Calculations on NbWSe4 [Pmma, orthorhombic] with HSE06+D3(BJ) yield a ΔEf of -0.8 eV per atom. With HISS, we obtain for the (110) surface of MnIr4 [I4/m] (12.7 Å film) (remark: not the ground state) a density of states within about 0.2 eV of the Fermi energy of 0.423 states/eV per atom, a spin polarisation near the Fermi level of 15.12 % and a maximum site-projected spin moment of 4.225 Bohr magnetons. Calculations on a (110)-oriented surface of ordered In0.5Al0.5Bi [I-42d, tetragonal] (slab thickness = 4.6 Å) with rev-vdW-DF2 yield a VBM depth below vacuum of 4.7 eV. Calculations on S-site As (As(S)) in a sheet of NbS2 (1 of 24 replaced) with DFT-LDA (remark: doubtful: it includes the strain energy of another functional's geometry) yield a ΔE_sub of 2.2 eV.